DFT results

r2SCAN+rVV10 predicts that Sr3BiN [No. 221] has a calculated density of 5.74 g/cm^3 and an atomisation energy per atom of 3.75 eV atom⁻¹.
When YSF (P63/mmc) is measured, the density is 3.93 g/cm³ (hexagonal β, 293 K, directly measured, not X-ray, direct density measurement). r2SCAN meta-GGA gives YSF [No. 194] a calculated density of 3.92 g/cm^3, a formation energy with respect to competing phases of 40 meV per atom and an atomisation energy per atom of 5.96 eV atom⁻¹.
r2SCAN meta-GGA gives CePtN [P4/nmm] a calculated density of 10.60 g/cm^3, a formation energy with respect to competing phases of 83 meV per atom, an atomisation energy per atom of 6.03 eV atom⁻¹ and an electronic density of states at the Fermi level N(E_F) of 0.27 per eV per atom.
r2SCAN+rVV10 predicts that Cs4BeSb2 [No. 166] has a calculated density of 3.79 g/cm^3, a formation energy with respect to competing phases of 4 meV per atom and an atomisation energy per atom of 2.32 eV atom⁻¹.
r2SCAN meta-GGA gives Ca2MgCd2 [P4/mbm] a calculated density of 3.84 g/cm^3, a formation energy with respect to competing phases of 53 meV per atom, an atomisation energy per atom of 1.87 eV atom⁻¹ and an electronic density of states at the Fermi level N(E_F) of 0.73 per eV per atom.
r2SCAN meta-GGA gives Sr(PF6)Cl [No. 129] a calculated density of 3.39 g/cm^3, a formation energy with respect to competing phases of -29 meV per atom and an atomisation energy per atom of 4.41 eV atom⁻¹.
r2SCAN meta-GGA gives C11b Ti2Pd a calculated density of 7.03 g/cm^3, a formation energy with respect to competing phases of -31 meV per atom, an atomisation energy per atom of 4.94 eV atom⁻¹ and an electronic density of states at the Fermi level N(E_F) of 0.58 per eV per atom.
r2SCAN meta-GGA gives CeNCl [No. 129] a calculated density of 5.78 g/cm^3, a formation energy with respect to competing phases of -56 meV per atom and an atomisation energy per atom of 5.51 eV atom⁻¹.
r2SCAN meta-GGA predicts that Li4BN2(N3) [P2/m] has a calculated density of 1.62 g/cm^3, a formation energy with respect to competing phases of 63 meV per atom and an atomisation energy per atom of 4.24 eV atom⁻¹.
Experiment gives LiCl (Fm-3m) a density of 2.07 g/cm³ (theoretical density). Experiment gives LiCl (NaCl structure, Fm-3m) a cohesive energy of 3.42 eV per atom. r2SCAN meta-GGA predicts that LiCl [No. 194] has a calculated density of 1.79 g/cm^3, a formation energy with respect to competing phases of 19 meV per atom and an atomisation energy per atom of 3.49 eV atom⁻¹.
r2SCAN meta-GGA gives Li3PdHF2 [No. 160] a calculated density of 4.27 g/cm^3, an atomisation energy per atom of 3.77 eV atom⁻¹ and an electronic density of states at the Fermi level N(E_F) of 0.087 per eV per atom.
r2SCAN meta-GGA gives SrLaOs2N4 [P4/mmm] a calculated density of 9.56 g/cm^3, a formation energy with respect to competing phases of 6 meV per atom, an atomisation energy per atom of 5.86 eV atom⁻¹ and an electronic density of states at the Fermi level N(E_F) of 0.25 per eV per atom.
r2SCAN+rVV10 gives Pd2SbTe [P-6m2] a calculated density of 9.12 g/cm^3, a formation energy with respect to competing phases of 11 meV per atom, an atomisation energy per atom of 3.93 eV atom⁻¹ and an electronic density of states at the Fermi level N(E_F) of 0.48 per eV per atom.
r2SCAN meta-GGA gives BaTaNbO6 [No. 7] a calculated density of 6.74 g/cm^3 and an atomisation energy per atom of 6.92 eV atom⁻¹.
r2SCAN meta-GGA gives Ti2AlSi3 [Amm2] a calculated density of 3.94 g/cm^3, a formation energy with respect to competing phases of 7 meV per atom, an atomisation energy per atom of 5.05 eV atom⁻¹ and an electronic density of states at the Fermi level N(E_F) of 0.33 per eV per atom.
r2SCAN+rVV10 predicts that Zr2AlN MAX phase has a calculated density of 5.69 g/cm^3, a formation energy with respect to competing phases of 56 meV per atom, an atomisation energy per atom of 6.35 eV atom⁻¹ and an electronic density of states at the Fermi level N(E_F) of 0.37 per eV per atom.
r2SCAN meta-GGA gives LiTiIr2 [No. 123] a calculated density of 13.56 g/cm^3, a formation energy with respect to competing phases of 90 meV per atom, an atomisation energy per atom of 5.75 eV atom⁻¹ and an electronic density of states at the Fermi level N(E_F) of 0.50 per eV per atom.
r2SCAN meta-GGA predicts that Ca2GeSi [No. 38] has a calculated density of 3.11 g/cm^3, a formation energy with respect to competing phases of 6 meV per atom, an atomisation energy per atom of 3.86 eV atom⁻¹ and an electronic density of states at the Fermi level N(E_F) of 0.35 per eV per atom.
r2SCAN meta-GGA predicts that Zr2CBi [No. 194] has a calculated density of 8.90 g/cm^3, a formation energy with respect to competing phases of 1 meV per atom, an atomisation energy per atom of 6.08 eV atom⁻¹ and an electronic density of states at the Fermi level N(E_F) of 0.45 per eV per atom.
r2SCAN+rVV10 gives Sn4Sb3 [No. 12] a calculated density of 6.94 g/cm^3, a formation energy with respect to competing phases of 27 meV per atom, an atomisation energy per atom of 3.16 eV atom⁻¹ and an electronic density of states at the Fermi level N(E_F) of 0.43 per eV per atom.
r2SCAN+rVV10 predicts that LiCrSe2 [I41/amd] has a calculated density of 4.95 g/cm^3, a formation energy with respect to competing phases of 139 meV per atom, an atomisation energy per atom of 3.67 eV atom⁻¹ and an electronic density of states at the Fermi level N(E_F) of 0.12 per eV per atom.
r2SCAN meta-GGA predicts that SiN2 [Pa-3] has a calculated density of 4.26 g/cm^3, a formation energy with respect to competing phases of 375 meV per atom and an atomisation energy per atom of 5.37 eV atom⁻¹.
r2SCAN meta-GGA gives ReCo2Al3Ge2 [No. 2] a calculated density of 7.95 g/cm^3, an atomisation energy per atom of 4.67 eV atom⁻¹ and an electronic density of states at the Fermi level N(E_F) of 0.279 per eV per atom.
DFT (PBE) gives ZrMoP [No. 189] a calculated density of 7.53 g/cm^3, a formation energy with respect to competing phases of -60 meV per atom, an atomisation energy per atom of 6.34 eV atom⁻¹ and an electronic density of states at the Fermi level N(E_F) of 0.43 per eV per atom.